low-density non-crystalline InGaZnO4 (mass density 5.53 g/cm³), Ga atom (neighbours O at 1.84, 1.84, 1.89, 1.98 and 2.15 Å; nearest metal Zn at 3.03 Å; 2.56 Å from the defect) at interstitial H (charge +1; as a hydroxyl; nearest metals Zn at 2.4 Å, Ga at 2.6 Å, Ga at 2.6 Å, In at 3.1 Å and Zn at 3.2 Å); r2SCAN (remark: such values missed their lab check; a learned potential made the glass); C_Q(⁷¹Ga): -21.1 MHz; EFG tensor asymmetry: 0.89
gaseous SeCl(hmds), hmds: bis(trimethylsilyl)amido; PBE0-D3(BJ); coordination bond length Se-Cl, central atom to ligand: 2.212 Å; coordination bond length Se-N, central atom to ligand: 1.803 Å; partial charge on the central Se from IAO population analysis: 0.43 e; atoms-in-molecules (AIM) charge of the central Se atom: 0.68 e
β-Si3N4, Au_i defect, minimum-energy configuration at every charge state; DD-r²SCAN (remark: not checked against measurements); (0/1−) CTL above the VBM: 4.11 eV; shift per unit pressure of the (0/-1) defect level measured from the valence band edge, ET − EV: 0 meV/GPa; rate of change with pressure of EC − ET for the (0/-1) level: 14 meV/GPa
AlH(CH3)I on the γ-TiAl(110) surface terminated by Al; rev-vdW-DF2 (remark: this method missed its lab check on binding energies; some starts fell apart, so it may be short-lived); harmonic ΔG_ads at 200 °C, 10 Pa: -0.52 eV; harmonic ΔG_ads at 300 °C, 10 Pa: -0.24 eV; harmonic ΔG_ads at 400 °C, 10 Pa: 0.03 eV
freestanding (-111)-oriented monoclinic Hf0.5Zr0.5O2 (P21/c) thin film with a thickness of 3 cation layers, Hf/Zr/Hf/Zr plane sequence, 4 O replaced per side per 44 Å² cell, with 2 F for every O removed; r²SCAN+rVV10 (remark: not checked against measurements); tensile (+) or compressive (−) surface stress along the cell's 6.73 Å axis: -0.13 N/m; diagonal component of the surface stress tensor perpendicular to the 6.73 Å lattice vector (tension taken as positive): -1.09 N/m; surface shear stress magnitude along the 6.73 Å cell vector: 0.69 N/m
reactant complex of the gas-phase oxidative addition Ir(acac) + SiH2Cl2 → Ir(SiH2Cl)(acac)Cl, singlet; acac: acetylacetonate; PW6B95-D3(BJ)//ωB97X-D3(BJ) (remark: not checked against measurements); enthalpy relative to the separated reactants at 298 K: -90.2 kJ/mol
amorphous In-Ga-Zn-O (In:Ga:Zn = 1:3:2), Zn atom (bonded to 4 O and 1 H; to 5 O without the defect; 1.85 Å from the defect) at an O vacancy holding one H (charge -1; as H on metal; the missing O was bonded to 1 Ga and 3 Zn; nearest metals Ga at 1.6 Å, Zn at 1.6 Å, Ga at 2.0 Å, Ga at 3.2 Å and Ga at 3.3 Å); LAK on r²SCAN geometries (remark: such values missed their lab check; a learned potential made the glass; it may ionize in a larger cell; metals trap two of the electrons, and in HSE06 such forms are almost never as stable as charge +1); ⁶⁷Zn NQCC (C_Q): -27.4 MHz
bare Ru(0001) slab, reaction TiCl4 → TiCl3* + Cl* at a full inhibitor layer of acetic acid (bound by AcOH → C2H3O2* + ½ H2; 7.6 per nm²), less one molecule per cell,, 1.57 nm² surface unit cell; optB88-vdW//r²SCAN+rVV10 (remark: not checked against measurements; includes a rearrangement of the surface); reaction energy before product desorption, relative to the separated reactants: -0.69 eV
Y in place of Hf paired with a vacancy of O at the 180° domain wall on (100) in polar orthorhombic (Pca21) HfO2, with the tetragonal pattern reversed and the polar layers in register, charge +1, defect at (0, 0, 0) and (0.25, -0.25, -0.25) of the non-polar parent's cell, 3-fold O site, one defect per 51 Å² of wall, wall moving with oxygen crossing the cation plane; LDA on r²SCAN+rVV10 geometries (remark: not checked against measurements; the defect changes its form as the wall passes; a layer can be half reversed, so the wall's places are only nominal; the wall slides freely from some places; uncorrected for its images' field, which can attract the wall); overall energy barrier for the domain wall to pass the defect, easier direction: 1.100 eV; overall barrier to wall passage through the defect, higher-barrier direction: 1.285 eV
the gas-phase reaction Zn(SiMe3)Cl → ZnCl + SiMe3; a collision-limit estimate on ωB97M(2)//PBE0-D3(BJ) (remark: not checked against measurements); common logarithm of an upper bound on the high-pressure-limit rate constant in s⁻¹ at 200 °C: -15.4; common logarithm of an upper bound on the high-pressure-limit rate constant in s⁻¹ at 300 °C: -9.5; common logarithm of an upper bound on the high-pressure-limit rate constant in s⁻¹ at 400 °C: -5.3
a-InGaO (In:Ga = 3:1), O atom (bonded to 4 In; 3.32 Å from the defect) at interstitial H (charge +1; as a hydroxyl; nearest metals In at 2.5 Å, In at 2.6 Å, In at 2.8 Å, In at 2.9 Å and In at 2.9 Å); r2SCAN (remark: such values missed their lab check; a learned potential made the glass; the sign means little, as η is near 1); ¹⁷O QCC (C_Q): 1.82 MHz; EFG tensor asymmetry: 0.98
bare Cu(111) slab, pentakis(dimethylamido)tantalum adsorbed on a full inhibitor layer of butanethiol (bound by BuSH → C4H9S* + ½ H2; 6.1 per nm²), less one molecule per cell,, 1.48 nm² surface unit cell; r²SCAN+rVV10 (remark: not checked against measurements); non-dissociative adsorption energy (negative if bound): -0.60 eV
amorphous In-Ga-Zn-O (In:Ga:Zn = 10:1:1), O atom (bonded to 3 In at 2.07 to 2.19 Å), non-defective cell, melt-quench realization 2; HSE06 on r²SCAN geometries (remark: such values missed their lab check; a learned potential made the glass); ¹⁷O QCC (C_Q): 3.45 MHz
SiO2 on (001)-oriented Si, added Cl atom (bonded to 1 Si at 2.03 Å; 2.7 Å into the amorphous SiO2 from the interface) at a Si dangling bond (backed by three O) with added Cl (charge 0; 2.9 Å into the amorphous SiO2 from the interface) in a stack; HSE06 (remark: one small model of the interface); ground-state intrinsic atomic orbital (IAO) charge on the chlorine atom: -0.28 e
bilayer of WSSe (S-W-Se from the bottom) on MoSSe (S-Mo-Se from the bottom) midway between AbA BaB and AbA CbC stacking, site order bottom to top, uppercase = anion, coherently strained layers; rev-vdW-DF2 (remark: not checked against measurements); ΔV (top vacuum − bottom vacuum): 1410.6 mV
anatase-phase TiO2/ZrO2 superlattice with (100) interfaces, sublayers of 2 and 1 cation planes, respectively, stress-free C2/m structure; r²SCAN+rVV10 (remark: not checked against measurements); average bond length at the Ti sites: 1.971 Å; shortest Ti–ligand distance: 1.900 Å; effective coordination number (ECoN) of Ti: 5.9; largest titanium shift from the ideal position: 0.06 Å; average bond length at the Zr sites: 2.047 Å; shortest Zr–ligand distance: 2.006 Å
near-interfacial (V_O + NH) defect in a-SiO2/a-InGaZnO4 heterostructure model 2, distance from interface 1 into the amorphous InGaZnO4: 0.5 Å; HSE06 (remark: one site in one model; the glass itself may hold the carrier; the passivant doesn't stay bonded at the defect; includes a wider rearrangement of the stack; this method missed its lab check); Fermi level above the amorphous InGaZnO4 VBM at which charge states +3 and +1 have equal formation energy: 0.66 eV
CH3CH2CH3(a) → CH3CH2CH2(a) + H(a) on the W(110) facet; harmonic transition-state theory on rev-vdW-DF2 (remark: this method missed its lab check on barriers); log10 k_fwd (s⁻¹) at 200 °C: 6.4; log10 k_fwd (s⁻¹) at 300 °C: 7.4; log10 k_fwd (s⁻¹) at 400 °C: 8.1; log10(k_rev/s⁻¹) at 300 °C, per site at unit coverages: 0.9; log10 of the fraction of gas-phase collisions with the surface that lead to reaction at 300 °C: -4.7
a-SiO2 with an OH site density of 4.1 sites/nm², reaction O-H* + HfCl4 → O-HfCl3* + HCl at a full inhibitor layer of butylphosphonic acid (bound by BuPO3H2 + OH* → PC4H10O3* + H2O; 3.4 per nm²), less one molecule per cell,, 1.45 nm² surface unit cell; r²SCAN+rVV10 (remark: one patch of a glass that a learned potential made; the slab has a lower form); Bader charge of the reacting O atom at the transition state: -1.53 e; Bader charge of the reacting H atom at the transition state: 0.41 e; Bader charge of the reacting Hf atom at the transition state: 2.58 e; Bader charge of the reacting Cl atom at the transition state: -0.41 e
gas-phase reaction WCl5(NiPr2) → WCl5 + NiPr2; ωB97M-V//PBE0-D3(BJ) (remark: not checked against measurements; unsure, as CCSD(T) disagrees; spin-orbit coupling is treated only roughly); bond dissociation enthalpy, ΔH_298: 155.2 kJ/mol; ΔrG (298 K, 1 bar): 90 kJ/mol; ΔrG (500 K, 1 bar): 46 kJ/mol; ΔrG (700 K, 1 bar): 4 kJ/mol
monoclinic HfO2 (space group P21/c), vacancy of Hf, charge +1, spin 1/2, about C1 symmetry, nucleus: Hf with 7 O at 2.03 to 2.19 Å, 2.18 Å from the atom with the most spin; HSE06 (remark: a lower, rearranged state exists; the state is in doubt); ∫(ρ↑ − ρ↓) dV over the atom's Voronoi cell: -0.014 electrons; s contribution to the site's PAW-sphere spin magnetisation: -0.001 electrons; Np↑ − Np↓ in the atom's PAW sphere: -0.001 electrons; d-orbital spin population in the atom's PAW sphere: -0.013 electrons
4H-SiC (space group P63mc), C on Si's site next to interstitial H, 4H polytype, charge 0, spin 1/2, on the hexagonal site of Si, about Cs symmetry, nucleus: C with 1 H at 1.09 Å and 3 Si at 1.85 Å, 2.74 Å from the atom with the most spin; HSE06; carbon-13 contact hyperfine coupling: 44.9 MHz; dipolar part of the ¹³C hyperfine interaction, (A∥ − A_iso)/2: 6.00 MHz; ∫(ρ↑ − ρ↓) dV over the atom's Voronoi cell: 0.049 electrons; s contribution to the site's PAW-sphere spin magnetisation: 0.007 electrons; Np↑ − Np↓ in the atom's PAW sphere: 0.032 electrons
amorphous Ga2O3, O atom (bonded to 3 Ga; 3.53 Å from the defect) at an O vacancy (charge +2; the missing O was bonded to 4 Ga; nearest metals Ga at 1.9 Å, Ga at 2.1 Å, Ga at 2.4 Å, Ga at 2.6 Å and Ga at 3.1 Å); LAK on r²SCAN geometries (remark: such values missed their lab check; a learned potential made the glass); ¹⁷O QCC (C_Q): 5.75 MHz
bare W(110) versus amorphous Si3N4 with 4.3 NH2 and 4.3 NH per nm², initial uptake of bis(ethylbenzene)molybdenum after the inhibitor (dimethylamino)trimethylsilane (100 Pa; a layer with a one-molecule gap in each cell wherever it stays), at 10 Pa precursor; transition-state theory on r²SCAN+rVV10 (no better than guessing on published processes) (remark: this method missed its lab check on sticking probabilities; first steps on ideal surfaces, not a film's selectivity; one patch of a glass that a learned potential made; the slab has a lower form; this approach missed its lab check on selectivity; uptake on Si3N4 is rough; uptake on W(110) may be too high); log10 of the uptake selectivity for W(110) over Si3N4 (ratio of rates) at 150 °C: 18.2; log10 of the uptake selectivity for W(110) over Si3N4 (ratio of rates) at 250 °C: 16.1; log10 of the uptake selectivity for W(110) over Si3N4 (ratio of rates) at 350 °C: 14.6